Calculated properties

Q: What does PBEsol ΔSCF on r²SCAN+rVV10 geometries give for a surface Al atom (bonded to 3 O, and to Cl of the adsorbate; 0.4 Å above the adsorbate-free surface's top heavy atom; one of 2 alike) beside the adsorbed product of the step HfCl4 → HfCl3* + Cl* on pristine α-Al2O3(0001) (adsorbed at an areal density of 0.73/nm²) (remark: its lab check passed, but had no case like this; the product may have lower forms)?
A: The XPS chemical shift of Al 2p3/2 from the substrate component is 0.11 eV.